Formula, Symmetry, System, Method, Remark, Result
"heavily germanium-doped GaN (P63mc, 6.25% of the nitrogen replaced, 2.7×10²¹ dopant atoms/cm³)", -, "without spin-orbit coupling, periodic arrangement of neutral dopant atoms, undoped bulk r2SCAN cell dimensions", TASK on r2SCAN geometries, not checked against measurements; the valence band edge is ill-defined, calculated mean energy of the third-lowest majority-spin impurity band in the gap (above the valence band edge) 1.43 eV; calculated bottom of the third-lowest majority-spin impurity band in the gap (above the valence band edge) 0.75 eV; calculated top of the third-lowest majority-spin impurity band in the gap (above the valence band edge) 2.01 eV; filling of the third-lowest majority-spin impurity band in the gap 81 %; share on Ge of the third-lowest majority-spin impurity band in the gap 33 %; share on Ge's neighbors of the third-lowest majority-spin impurity band in the gap 28 %
reaction BH(AsH3)(g) + e⁻ → B(AsH3)(g) + H⁻(g), -, -, CCSD(T)//ωB97X-D3(BJ), "not checked against measurements; a ground state's spin is unsure; a species has a lower, rearranged form; the neutral has a lower form", reaction threshold energy from thermochemistry at 0 K 2.77 eV
Ni2Al3, P-3m1, Ni_Al-V_Al pair, DFT (PBEsol), the same calculation in r2SCAN missed its lab check on diffusion in compounds; its lowest form is Ni vacancy plus 2 × Ni on Al's site; a lower path may exist, "migration energy along c, referenced to the lowest-energy metastable state on the migration path 1.13 eV; transition-state energy for migration along the c axis, referenced to the unreconstructed defect 1.19 eV"
amorphous SiO2 with 4.1 OH per nm², -, "reaction O-H* + O-Si(nPr)Cl2* → (O)2Si(nPr)Cl* + HCl (later ligand exchange; following O-H* + Si(nPr)Cl3 → O-Si(nPr)Cl2* + HCl; the grafted Si is bonded to one O of the surface), 1.45 nm² cell", r2SCAN+rVV10, one patch of a glass that a learned potential made, lower limit of the transition-state imaginary frequency 422 cm-1
amorphous InGaZnO4 generated with a cooling rate of 3 K/ps, -, "O atom (bonded to 1 In, 2 Ga and 1 Zn; 2.72 Å from the defect) at interstitial H (charge +1; as a hydroxyl; nearest metals Zn at 2.5 Å, In at 2.6 Å, Ga at 2.9 Å, Zn at 2.9 Å and Zn at 3.1 Å)", HSE06 on r2SCAN geometries, such values missed their lab check; a learned potential made the glass; includes a lasting rearrangement of the glass, oxygen-17 quadrupolar coupling C_Q -4.58 MHz
gaseous SnMe3(CH2tBu), -, name: trimethyl(neopentyl)tin, ωB97M-V without VV10//ωB97X-D3(BJ), not checked against measurements, average static electronic dipole polarizability 21.0 Å^3
gas-phase reaction AlH(CH3)I → AlHI + CH3, -, -, a collision-limit estimate on CCSD(T)//PBE0-D3(BJ) with Lindemann falloff, not checked against measurements, log10 of the upper-bound first-order rate constant (s⁻¹) at 300 °C under 100 Pa of N2 -13.9
gas-phase ion-pair formation e⁻ + InH3(py) → InH3⁻ + pyridine⁺ + e⁻, -, py: pyridine, r2SCAN-D4//ωB97X-D3(BJ), not checked against measurements, reaction threshold energy from thermochemistry at 0 K 9.00 eV
amorphous Ga2O3, -, "Ga atom (bonded to 5 O; 2.92 Å from the defect) at interstitial H (charge +1; as a hydroxyl; nearest metals Ga at 2.3 Å, Ga at 2.6 Å, Ga at 2.7 Å, Ga at 2.8 Å and Ga at 2.9 Å)", DFT (r2SCAN), "not checked against measurements; a learned potential made the glass; includes a lasting rearrangement of the glass; without the cell's charged background, about 0.2 eV higher per unit of positive charge; with the core hole its sign may differ", initial-state gallium 1s core-electron binding energy minus its mean value in the film without defects 0.35 eV; initial-state Ga 1s core-level binding energy shift relative to the same atom in the defect-free structure 0.04 eV
B-ditantalum pentoxide, -, cadmium replacing tantalum, DD-RSH-CAM, -, transition level ε(-2/+1) measured from the VBM 2.18 eV; transition level ε(-2/+1) measured down from the CBM 3.48 eV; transition level ε(-3/-2) measured from the VBM 2.48 eV; transition level ε(-3/-2) measured down from the CBM 3.17 eV
gas-phase reaction AsBr3 + NH3 → AsBr2(NH2) + HBr, -, -, CCSD(T)//PBE0-D3(BJ), not checked against measurements, "heat of reaction at 298 K (ΔH, negative if exothermic) 43.3 kJ mol⁻¹"
N adlayer on the Al-terminated Al3Ta(110) surface, -, simulation cell of 1.4 nm² in the surface plane, RPBE//rev-vdW-DF2, "not checked against measurements; the surface itself rearranges; at best metastable in rev-vdW-DF2; may be far too high, as forms that rebuild the surface were set aside", "E_f per adsorbate at 11.5 nm⁻² (average, referenced to N2(g)) -0.45 eV; E_f per adsorbate at 12.2 nm⁻² (average, referenced to N2(g)) -0.34 eV"